DFT results

Task: estimate the DFT-r2SCAN result for Zr4PtCu (space group I422).
Answer: bulk modulus B 131 GPa

Q: What does DFT-r2SCAN give for LaSi2 (lanthanum silicide) (space group P6/mmm, No. 191)?
A: The bulk modulus B is 82 GPa.

Q: What does DFT-r2SCAN give for intermetallic Sc5Sn (space group Cmmm, No. 65)?
A: The bulk modulus B is 65 GPa.

Task: estimate the DFT-PBEsol result for intermetallic BaMg12 (space group I4/mmm, No. 139).
Answer: bulk modulus B 33 GPa

Task: estimate the DFT-r2SCAN result for Hf3Al3N (space group Fd-3m).
Answer: bulk modulus B 153 GPa

Q: What does DFT-r2SCAN give for CuPd16Se31 (copper palladium selenide) (space group P1, No. 1)?
A: The bulk modulus B is 52 GPa.

Task: estimate the r2SCAN+rVV10 result for CsYZnTe3 (space group Cmcm).
Answer: bulk modulus B 23 GPa

Q: What does DFT-r2SCAN give for ThCoGe (space group Pnma)?
A: The bulk modulus B is 96 GPa.

Q: What does DFT-r2SCAN give for Mn3Al2B2 (manganese aluminum boride) (space group Cmmm, No. 65)?
A: The bulk modulus B is 118 GPa.

Q: What does DFT-r2SCAN give for CaNb3O6 (calcium niobium oxide) (space group Immm, No. 71)?
A: The bulk modulus B is 184 GPa.

Task: estimate the DFT-r2SCAN result for ordered K0.5Na0.5MgSi2O5F (space group C2, No. 5).
Answer: bulk modulus B 73 GPa

Q: What does DFT-r2SCAN give for Gd3Ni6Si2 (space group Im-3m)?
A: The bulk modulus B is 122 GPa.

Q: What does r2SCAN+rVV10 give for intermetallic BaTl8 (space group I4/mmm, No. 139)?
A: The bulk modulus B is 34 GPa.

Task: estimate the r2SCAN+rVV10 result for FeGa2F9 (iron gallium fluoride) (space group P-3c1, No. 165).
Answer: bulk modulus B 45 GPa

Q: What does DFT-r2SCAN give for Sr2Au6Si3 (strontium gold silicide) (space group P-62m, No. 189)?
A: The bulk modulus B is 83 GPa.

Q: What does DFT-r2SCAN give for Ni21Ga2B6 (nickel gallium boride) (space group Fm-3m, No. 225)?
A: The bulk modulus B is 241 GPa.